DFT results

Crystal; Symmetry; Method; Average distance from the Sb site to its first coordination shell [angstrom]
CaMn2Sb2; #11; DFT (PBEsol); 2.781
InGa2BSb4; #6; r2SCAN meta-GGA; 2.573
BaSb; C2/m; DFT (PBEsol); 2.861
CaSbN; P21/m; DFT (PBEsol); 2.023